{"formula": "pristine RuAl (110) facet", "case": "surface Ru atom (bonded to 6 Al and 4 Ru, and to Ga of the adsorbate; level with the adsorbate-free surface's top heavy atom) beside reacted GaCl3 (split into ClGa (on Ru) and 2 × Cl (on Al and Ru)), 1.00 nm⁻² coverage", "xc": "PBEsol ΔSCF on r2SCAN+rVV10 geometries", "remark": "its lab check passed, but had no case like this; other products may be lower", "Ru 3d5/2 binding energy shift relative to the substrate peak [eV]": 0.00}
{"formula": "gas-phase reaction HfCl3(NEt2) → HfCl3(NHEt) + C2H4", "xc": "r2SCAN-D4//PBE0-D3(BJ)", "remark": "not checked against measurements", "enthalpy of activation at 298 K (one step) [kJ mol⁻¹]": 306.6}
{"formula": "gaseous Ru(CO)3(NCMe)", "case": "name: (acetonitrile)tricarbonylruthenium", "xc": "binary-encounter-Bethe (BEB) theory on Hartree-Fock orbitals with an ωB97M-V threshold", "remark": "not checked against measurements; Hartree-Fock's electronic state may differ from DFT's", "maximum total electron ionization cross section σ_max [Å²]": 19.8, "electron kinetic energy at the ionisation cross-section peak (E_peak) [eV]": 86}
{"formula": "a-InGaZnO4 cooled at a rate of 270 × 10¹² K/s", "case": "O atom (bonded to 3 Ga at 1.78 to 1.96 Å), sample 7, generated by quenching, no defect introduced", "xc": "r2SCAN with semicore states", "remark": "such values missed their lab check; a learned potential made the glass", "NQCC C_Q for ¹⁷O [MHz]": 4.76}
{"formula": "the gas-phase reaction GeMe3Et → GeMe2Et + Me", "xc": "a collision-limit estimate on PBE0-D3(BJ)", "remark": "not checked against measurements", "upper limit of log10 k∞ (k∞ in s⁻¹) at 200 °C": -17.4, "upper limit of log10 k∞ (k∞ in s⁻¹) at 300 °C": -11.1, "upper limit of log10 k∞ (k∞ in s⁻¹) at 400 °C": -6.7}
{"formula": "Nb", "sg": "Im-3m", "case": "in tension along [110], other stresses relaxed", "xc": "r2SCAN", "remark": "the structure may change to another form before the highest stress; past the first instability in r2SCAN", "volume change at 45% tensile strain [%]": 23.9}
{"formula": "monoclinic hafnium(IV) oxide", "case": "complex formed by a hydrogen interstitial defect and carbon on the oxygen site (H_i–C_O), O site, CN = 3 (Hf), d_avg = 2.08 Å, M = 0 μB (q = +3), 1 μB (q = +2), metastable at q = +2", "xc": "HSE06 + one-dimensional multiphonon theory", "remark": "it has rearranged away from the named sites; one charge is never the lowest (negative U); from an extrapolated curve; near or past the s-wave limit, so it only shows fast capture; such values missed their lab check badly, and real capture can be far faster", "electron trapping cross-section at 300 K, direct multiphonon mechanism, trap charge +3 before capture [cm²]": 3.6e-13, "electron trapping cross-section at 150 K, direct multiphonon mechanism, trap charge +3 before capture [cm²]": 7.7e-13, "electron trapping cross-section at 450 K, direct multiphonon mechanism, trap charge +3 before capture [cm²]": 2.2e-13, "Cn (300 K, direct multiphonon capture, defect charge q = +3 before capture) [cm³/s]": 3.4e-06, "activation energy of the electron capture cross-section near 300 K, charge state +3 [eV]": -0.03}
{"formula": "the gas-phase dissociative electron attachment e⁻ + CFClBr → CClBr + F⁻", "xc": "B2GP-PLYP-D3(BJ)//ωB97X-D3(BJ)", "remark": "not checked against measurements", "Eth (thermochemical, 0 K) [eV]": 0.86}